Task: estimate the r2SCAN+U result for CsRbNi$_2$Cr$_3$O$_{12}$ in P2$_1$3, No. 198 (temperature: 300).
Answer: r2SCAN+U BTE 4ph share of heat-carrying phonon scattering at room temperature 22.2 % and phonon mean free path at 50% cumulative lattice thermal conductivity at room temperature (BTE, r2SCAN+U) 29.1 nm

Task: estimate the r2SCAN+U result for Mg2MnF6 in P42/mnm (temperature: 300).
Answer: r2SCAN+U BTE 4ph share of heat-carrying phonon scattering at room temperature 8.5 % and phonon mean free path at 50% cumulative lattice thermal conductivity at room temperature (BTE, r2SCAN+U) 17.6 nm

Q: What does r2SCAN+U give for LaTiRuO$_6$ in P6$_3$22, No. 182 (temperature: 300)?
A: The r2SCAN+U BTE 4ph share of heat-carrying phonon scattering at room temperature is 5.3 % and the phonon mean free path at 50% cumulative lattice thermal conductivity at room temperature (BTE, r2SCAN+U) is 31.3 nm.

Task: estimate the r2SCAN+U result for Sm7Mn9O28 in Pm (temperature: 300).
Answer: r2SCAN+U BTE 4ph share of heat-carrying phonon scattering at room temperature 10.4 % and phonon mean free path at 50% cumulative lattice thermal conductivity at room temperature (BTE, r2SCAN+U) 15.1 nm